First-principles data

With r2SCAN, we obtain for HfS2Se2Sn (Imm2, no. 44) a lowest Γ-point phonon frequency excluding acoustic modes (imaginary reported as negative) of 36.58 cm^-1, an average lattice thermal conductivity at 300 K of 1.796 W/mK and an isotropic average of the lattice thermal conductivity tensor at 300 K in the absence of isotopic disorder of 1.801 W/mK.
Calculations on ZrAuIn (P-6m2) with r2SCAN yield an atomic volume of 20 Å3/atom.
With HSE06, we obtain for TaPdRhAl (I4/mmm) a ΔHf of -0.9 eV per atom.
Calculations on AgAl3 (Pmmn, no. 59) with r2SCAN yield an e-ph coupling constant of 0.326 and an electronic mean free path ℓ at 300 K of 20.46 nm.
Calculations on C2In3 (R-3m, no. 166) with PBEsol yield a lowest Γ-point phonon frequency excluding acoustic modes (imaginary reported as negative) of 59.73 cm^-1.
With PET-OMAD-S (machine-learned potential), we obtain for Cu3InMg4 (P4/mmm, no. 123) (remark: doubtful: it relaxed to a cell whose proportions differ from the given one's by over 8%) a lowest Γ-point phonon frequency excluding acoustic modes (imaginary reported as negative) of 65.89 cm^-1.
With optB86b-vdW, we obtain for Mn2OsSi (Pmmm, no. 47) (remark: doubtful) a magnetic moment per atom of 0.5 μB per atom.
Calculations on CdCsLiSeTe (C2221, no. 20) with HSE06 yield a mean bond length at the Se site for 4-fold coordination of 2.665 Å.
Calculations on β-Y2Si2O7 (C2/m) (+1% biaxial strain in the (001) plane) with optB88-vdW yield a calculated minimum direct band gap of 4.743 eV.
Calculations on CdS3Se3Zn5 (P3m1, no. 156) with PBEsol yield a calculated band gap of 1.2 eV.
Calculations on Y3Sc2In2N7 (I4/mmm) with PBEsol yield an atomic volume of 13 Å3/atom.
Calculations on InLiSeSnTe3 (P1, no. 1) with AM05 yield a calculated band gap of 1.1 eV.
With PBEsol, we obtain for BeMn4Se2Te3 (Cm, no. 8) (at the lattice parameters of BeCd4Se2Te3) a magnetic moment per atom of 2.0 μB per atom.
Calculations on KN2Ta (I-42d, no. 122) with PBEsol yield an effective mass of electrons of 0.58 mₑ.
Experimentally, unstrained Ti (hcp, P63/mmc) has a = 2.95, c = 4.684 Å (298 K, average of several determinations). Experimentally, unstrained Ti (hexagonal, P63/mmc) has a density of 4.54 g/cm³. Calculations on alpha-Ti (P63/mmc) (-0.8% uniaxial strain along [1-100]) with PBEsol yield an a-axis lattice constant of 2.885 Å, a lattice parameter c of 4.602 Å, a mass density of 4.767 g/cm3, an average nearest-neighbour interatomic distance of 2.841 Å, a shortest Ti–neighbor distance in the first coordination shell of 2.841 Å and a longest center-to-vertex distance in the Ti coordination polyhedron of 2.908 Å.
Calculations on Ga2Na5 (R-3m, no. 166) with r2SCAN yield a mass density of 2.380 g/cm3, an average nearest-neighbour interatomic distance of 2.930 Å, an a-axis lattice constant of 5.358 Å, a lattice parameter c of 21.42 Å and an average Ga-site bond length (14 nearest neighbors) of 3.407 Å.
With PBEsol, we obtain for CGaOY (R-3m, no. 166) an effective mass of electrons of 0.53 mₑ.
With LDA, we obtain for Ag2GeMgTe4 (I-42m, no. 121) an atomic volume of 30 Å3/atom.
With DD-r2SCANH, we obtain for Al3AsP2 (Imm2, no. 44) (-1.6% (001) biaxial strain) a calculated minimum direct band gap of 2.460 eV.
Calculations on C3Si2Ti (P3m1, no. 156) with PET-OMat-S (machine-learned potential) yield a lowest Γ-point phonon frequency excluding acoustic modes (imaginary reported as negative) of 123.6 cm^-1.
With PBEsol, we obtain for ordered Ba0.5Sr0.5Mg2InGa (Amm2, no. 38) an atomic volume of 26 Å3/atom.
With r2SCAN, we obtain for In3La (I4/mmm, no. 139) an atomic volume of 28 Å3/atom.
Calculations on ordered Rb0.5Cs0.5ZnAs0.75P0.25 (Cm, no. 8) with HSE06 yield a calculated band gap of 1.1 eV.
With PBEsol+SOC, we obtain for GeMn2SiY (I4mm, no. 107) a magnetic moment per atom of 0.7 μB per atom.